Calculated properties

DFT (r2SCAN) predicts that the (01-14) surface of Y5Cu4Sb3 (P-3m1) has a surface energy of 0.8 J/m^2.
DFT (r2SCAN) predicts that the (01-13) face of TmAl2Ge2 (P-3m1) has a surface energy of 0.8 J/m^2.
DFT (r2SCAN) predicts that the (11-1) face of LiPrSi2O6 (C2/c) has a surface energy of 0.9 J/m^2.
r2SCAN+rVV10 gives the (20-1) face of Ag8Hg3HfSn3TcTe8Se8 (C2) (remark: perhaps lowered by a distortion) a surface energy of 0.4 J/m^2.
DFT (r2SCAN) gives the (211) surface of Ba4Ir3Si20 (Pm-3n) a surface energy of 0.8 J/m^2.
DFT (r2SCAN) gives the (010) face of PdIn14Ge6S28 (P1) (remark: perhaps lowered by a distortion) a surface energy of 0.3 J/m^2.
DFT (r2SCAN) gives the (111) face of MgZrAl2 (P4/mmm) a surface energy of 1.5 J/m^2.
DFT (r2SCAN) gives the (10-12) surface of Zr3Ni6Al2 (P-6m2) (no spin) a surface energy of 2.1 J/m^2.
DFT (r2SCAN) predicts that the (100) surface of Na3CuAl4O8 (P1) has a surface energy of 1.4 J/m^2.
r2SCAN+rVV10 predicts that the (112) face of Ba4Bi2Te (I-42d) has a surface energy of 0.6 J/m^2.
DFT (r2SCAN) gives the (112) surface of AlF4 (I41/amd) a surface energy of 0.9 J/m^2.
r2SCAN+rVV10 predicts that the (001) face of Ba2NiScSbO3 (P4/nmm) (nonmagnetic calculation) has a surface energy of 0.7 J/m^2.